DFT results

## rutile (TiO₂), Al_Ti defect, charge +1, spin 1, about Cs symmetry, nucleus: Ti with 6 O at 1.84 to 2.15 Å, 2.15 Å from the atom with the most spin, mean of 2 alike
DD-PBE0 on HSE06 geometries results
isotropic part of the ⁴⁷Ti hyperfine tensor: 1.26 MHz
A_dip(⁴⁷Ti) (A∥ = A_iso + 2A_dip): -0.08 MHz
⁴⁷Ti quadrupolar coupling constant: -16.2 MHz
net spin within the atom's Voronoi cell: -0.021 electrons